With HSE06 hybrid DFT, we obtain for Y2RhSi3 in P63/mmc an electronic density of states near the Fermi level (within about 0.4 eV) of 0.246 states/eV per atom.